{"formula": "SrCu2P4", "sg": "Fddd", "xc": "r2SCAN", "V/N [Å^3/atom]": 18.1}
{"formula": "SrCaCuGa", "sg": "Amm2", "xc": "r2SCAN", "V/N [Å^3/atom]": 27.5}
{"formula": "Hg3AsSe4I", "sg": "P6_3mc", "xc": "r2SCAN+rVV10", "V/N [Å^3/atom]": 28.9}
{"formula": "PaON", "sg": "F-43m", "xc": "r2SCAN", "V/N [Å^3/atom]": 13.1}
{"formula": "Y2Rh3IrGa4", "sg": "P-4m2", "xc": "r2SCAN", "V/N [Å^3/atom]": 17.8}
{"formula": "La3Ti2N6", "sg": "I4/mmm", "xc": "r2SCAN", "V/N [Å^3/atom]": 14.6}
{"formula": "PrTbNBr3", "sg": "C2/m", "xc": "r2SCAN+rVV10", "V/N [Å^3/atom]": 27.0}
{"formula": "NbOsSb", "sg": "F-43m", "xc": "r2SCAN", "V/N [Å^3/atom]": 19.9}